- CGe2Si2 [No. 160]: HISS DOS near EF (about ±0.2 eV) 0.050 states/eV per atom
- Pt3Au [No. 123]: r²SCAN ab-plane electron-phonon resistivity at 300 K 13.37 uOhm cm, e-ph resistivity at 300 K (I ∥ c) 16.47 uOhm cm, electron-phonon coupling constant λ 0.549, mean free path of electrons at 300 K 6.108 nm